First-principles data

Compound, Symmetry, Method, Volume per atom [Å3/atom]
CdAg2SiSeTe3, P1, HSE06, 30.2
La2Mg2N2SO, Pm, r²SCAN, 18.6
Mo3TaW5, Imm2, EAM (force field), 16.0
ordered Co2HfSi1.5Ge0.5, Amm2, HSE06, 13.2